First-principles data

At the PBEsol (partly with r²SCAN force constants) + T-matrix and Boltzmann transport level, the Si_Zn defect in wurtzite OZn [P6_3mc, hexagonal] (charge +2, no free-carrier scattering, 1e20 defects/cm³) (remark: the same calculation in r2SCAN missed its lab check on dopants that give free carriers; the defect's scattering is probably a little low; the longest shear waves are probably too slow) shows a mean defect scattering rate of 0.5 THz phonons of 0.023 ns⁻¹ and a mean defect scattering rate of 1 THz phonons of 0.37 ns⁻¹.